crystal	space group	functional	anisotropy constant K [MJ/m³]	magnetic anisotropy energy (MAE) [meV per magnetic atom]
Ba$_{2}$FeN$_{2}$	C2/m, no. 12	r2SCAN + spin-orbit coupling	0.31	0.20